Simulation summary

the reaction NH3* → NH2* + H* on Mo(110) precovered with 8.9 Cl per nm² (1.12 nm² cell) was studied in optB88-vdW//rev-vdW-DF2 (remark: not checked against measurements; the layer rearranges into a higher form than its reference, and a lower one may exist), where its reaction energy with each species adsorbed separately equals 0.12 eV.

the reaction CCHCHC(C)CCHO* → CCHCHC(C)C* + HCO* on Ru(0001) was studied in optB88-vdW//rev-vdW-DF2 (remark: not checked against measurements), where its reaction energy with each species adsorbed separately equals 0.23 eV.